Calculated properties

rev-vdW-DF2 run on reaction HI* → H* + I* on Al-terminated Al₃Ta(110) precovered with 6.5 I per nm², 1.4 nm² cell (remark: not checked against measurements; the surface itself rearranges; the layer rearranges into a lower form than its reference; the layer rearranges into a higher form than its reference, and a lower one may exist; an adsorbed state may be short-lived; the layer has a lower arrangement that the search missed; the products may have a lower form, or attract) finished: reaction energy relative to isolated adsorbed species, without coadsorbate interactions = -0.30 eV
RPBE//r2SCAN+rVV10 run on fluorinated m-ZrO₂(1̄11) with 18.0 F/nm², ligand transfer F* + SnCl4 → Cl* + SnFCl3, which hands Cl to a top Zr atom (originally bonded to 5 F and 3 O), 1.33 nm² cell (remark: not checked against measurements; the ligand ends on another atom; the starting site has a lower form; the surface is metastable, as it has a lower form) finished: E_rxn, isolated reactants to isolated products = 0.74 eV, energy change on desorption of the gaseous product = -1.18 eV
HSE06-D3(BJ)//r2SCAN+rVV10 run on bare hexagonal La2O3(0001), etch step COF2(g) → COF (on 1 La and 1 O) + F (on 3 La), with the surface's La-O formed (COF2 breaking its C-F bond), 1.20 nm² cell (remark: not checked against measurements) finished: energy change on forming the product from the separated reactants = -2.65 eV
RPBE//r2SCAN+rVV10 run on Ge(111) with every top Ge atom bearing a single H, etch step I(g) → I (on the site's own Ge), with none of the surface's bonds parted (the first reaction of I• near the Ge-Ge back bond of (*Ge)3GeI), 1.25 nm² cell (remark: not checked against measurements; its electronic state is in doubt; the product is barely a minimum; without the halogen atom's spin-orbit coupling) finished: energy of the product relative to the separated reactants = 0.13 eV
optB88-vdW//rev-vdW-DF2 run on reaction Mo(CH2CHCH2)Cp(CO)2* + O* → Mo(CH2CCH2)Cp(CO)2* + OH* on Mo(111) (remark: this method puts whole depositions too far uphill) finished: reaction energy relative to isolated adsorbed species, without coadsorbate interactions = 0.08 eV
rev-vdW-DF2 run on the reaction Ir(hfac)* + H* → Ir* + Hhfac* on Ir(111), Hhfac: hexafluoroacetylacetone (enol), hfac: hexafluoroacetylacetonate (remark: this method puts whole depositions too far uphill) finished: reaction energy relative to isolated adsorbed species, without coadsorbate interactions = 0.43 eV
optB88-vdW//rev-vdW-DF2 run on elementary step HfF₂* → HfF* + F* on the Si-terminated (210) surface of HfSi (cell with b < c < a) (remark: this method puts whole depositions too far uphill) finished: reaction energy relative to isolated adsorbed species, without coadsorbate interactions = 0.95 eV
r2SCAN+rVV10 run on fluorinated α-Al2O3(0001), with 10.2 F per nm², ligand transfer F* + AlCl(CH3)2 → CH3* + AlFCl(CH3), which hands CH3 to a top Al atom (originally bonded to 2 O and 2 F; already with 2 CH3 in place of as many F), 1.37 nm² cell (remark: not checked against measurements; a state may be metastable; the starting surface has a lower form) finished: reaction energy with the surface in its lowest-energy configuration found, separated reactants to separated products = 1.37 eV
HSE06-D3(BJ)//r2SCAN+rVV10 run on Si(100)(2×1) with two H atoms per dimer (one on each Si), etch step H(g) → H (on the site's neighbour Si), with the surface's Si-Si parted (the first reaction of H• near the Sn-Si back bond of (*Si)2(*SiH)SnH; Sn in place of the reacting Si atom), 1.18 nm² cell (remark: not checked against measurements) finished: energy change on forming the product from the separated reactants = -0.97 eV
HSE06-D3(BJ)//r2SCAN+rVV10 run on bare β-Si3N4(0001), reaction AlMe2* → AlMe* + Me* (further dissociation; following AlMe3 → AlMe2* + Me*; the grafted Al is bonded to three N and one Si of the surface), 1.50 nm² cell (remark: not checked against measurements; a ligand had already left the adsorbed group, unlike in the equation; the starting fragment isn't quite the equation's) finished: ΔE_rxn = 0.39 eV, reaction energy (to the product, at the best site found) = -1.33 eV
rev-vdW-DF2 run on CH₂C(CH)CH₂* → CH₂CCH* + CH₂* on Hf/N-terminated HfN(100) (remark: not checked against measurements) finished: reaction energy relative to isolated adsorbed species, without coadsorbate interactions = 0.79 eV
RPBE//rev-vdW-DF2 run on surface reaction CH₂N* → HCN* + H* over θ-CuAl₂(101) (Al/Cu termination) (remark: not checked against measurements) finished: reaction energy relative to isolated adsorbed species, without coadsorbate interactions = 0.37 eV
HSE06-D3(BJ)//r2SCAN+rVV10 run on otherwise clean (110)-oriented InP surface, reaction CH3* + H* → CH4(g) (recombinative desorption) at two bonded surface atoms (In-CH3 and P-H), 1.47 nm² cell (remark: not checked against measurements) finished: ΔE to the non-interacting products (reaction energy) = -0.02 eV, reaction energy to the adsorbed products, before desorption = -0.27 eV, ΔE_des of the gaseous product = 0.25 eV
rev-vdW-DF2 run on the reaction HN(CH3)2* → N(CH3)2* + H* on Co/Si-terminated CoSi2(110) (remark: not checked against measurements) finished: reaction energy relative to isolated adsorbed species, without coadsorbate interactions = -0.24 eV
rev-vdW-DF2 run on reaction N₂H₄* + F* → NH₂NH* + HF* on Rh(111) precovered with 9.9 F per nm², 1.01 nm² cell (remark: not checked against measurements; an adsorbed state may be short-lived) finished: reaction energy relative to isolated adsorbed species, without coadsorbate interactions = -0.15 eV
RPBE//rev-vdW-DF2 run on SiHCl₃* → SiHCl₂* + Cl* on tetragonal MoSi₂(112), Si-terminated, 2.4 (CH₃)₃CN nm⁻² precoverage, 1.65 nm² cell (remark: not checked against measurements; the layer rearranges into a higher form than its reference, and a lower one may exist) finished: reaction energy relative to isolated adsorbed species, without coadsorbate interactions = 0.11 eV
rev-vdW-DF2 run on the reaction SiCl2OH* → SiCl2* + OH* on Si-terminated Mo5Si3(110) (remark: not checked against measurements) finished: reaction energy relative to isolated adsorbed species, without coadsorbate interactions = 0.04 eV
HSE06-D3(BJ)//r2SCAN+rVV10 run on α-cristobalite SiO₂(101) with a single-silanol surface concentration of 4.9 × 10¹⁴ cm⁻², reaction O-H* + Si2Cl6 + NMe3 → O-Si(SiCl3)Cl2* + NMe3·HCl (first ligand exchange; SiCl3 = trichlorosilyl), 1.63 nm² cell (remark: not checked against measurements; other bonds change too) finished: E(separated products) − E(separated reactants) = -1.42 eV, ΔE (separated reactants → adsorbed products, before desorption) = -2.85 eV, energy required to desorb the gaseous product = 1.43 eV
HSE06-D3(BJ)//r2SCAN+rVV10 run on rutile SnO₂(110) after surface fluorination to a terminal F coverage of 4.7/nm² and a bridging F coverage of 4.7/nm², etch step *SnF + *O + HF(g) + H2O(g) → *SnF-F + *O-H + H2O(g), where F is shared with Sn and Sn (HF splitting its H-F bond over SnF and O, with H2O as the proton's relay), 1.29 nm² cell (remark: not checked against measurements; other bonds change too; sensitive to the slab's thickness) finished: ΔE_rxn (separated reactants → separated products, most favourable site found) = 1.28 eV
rev-vdW-DF2 run on SiH₄(ads) → SiH₃(ads) + H(ads) on Si-terminated Mo₃Si(110), N(CH₃)₂-precovered at 3.7 nm⁻², 1.35 nm² cell (remark: not checked against measurements; the layer rearranges into a higher form than its reference, and a lower one may exist; the search may have missed a lower arrangement of the layer) finished: reaction energy relative to isolated adsorbed species, without coadsorbate interactions = 0.30 eV
r2SCAN on r2SCAN+rVV10 geometries run on InGaZnO₄ in the amorphous state, reaction In-O + HBr → In-Br + H-O of one molecule with one In-O bond, at one 2.19 Å bond picked for a low transition state, with the attacked In bonded to 6 O, and the leaving O to 1 Zn and 3 In at angles of 93°, 98° and 128° to the bond (remark: the same calculation in r2SCAN+rVV10 missed its lab check on reaction energies; a learned potential made the glass; other bonds change too; the search is unsure in glasses with a metal; the molecule falls apart with no barrier; the attacked bond doesn't fully break) finished: energy change on reaction, starting from the free gas and the gas-free glass (negative when favoured) = 0.53 eV
rev-vdW-DF2 run on the reaction SiBr2CH3* → SiBrCH3* + Br* on Si/Ti-terminated C54-TiSi2(131) (axes a < b < c) (remark: not checked against measurements) finished: reaction energy relative to isolated adsorbed species, without coadsorbate interactions = -0.33 eV
optB88-vdW//rev-vdW-DF2 run on the reaction AlCl2I* → AlCl2* + I* on Al/Cu-terminated η2-CuAl(001) (axes b < c < a) (remark: this method puts whole depositions too far uphill) finished: reaction energy relative to isolated adsorbed species, without coadsorbate interactions = 0.00 eV
r2SCAN+rVV10//rev-vdW-DF2 run on the reaction SiH2I2* → SiH2I* + I* on Si-terminated TaSi2(10-12) precovered with 11.8 Si per nm², 1.53 nm² cell (remark: not checked against measurements) finished: reaction energy relative to isolated adsorbed species, without coadsorbate interactions = -1.43 eV